Calculated properties

Task: estimate the r2SCAN result for Sc₆PtSeS (No. 174).
Answer: formation energy -1.11 eV per atom

Q: What does EV93 give for the (11-20) surface of CdInPSe (R3m) (8.4 Å film)?
A: The electron affinity is 3.57 eV.

Task: estimate the r2SCAN result for NbRh₃In₂ (No. 123).
Answer: elastic constant C33 251.9 GPa, elastic constant C44 97.96 GPa, Poisson's ratio (Hill average) 0.329, longitudinal speed of sound in a polycrystal 5.145 km/s, transverse speed of sound in a polycrystal 2.600 km/s and elastic Debye temperature 343.0 K

Q: What does r2SCAN+D3(BJ) give for ScSbSe₃ (No. 8)?
A: The volume is 25.4 Å³ per atom.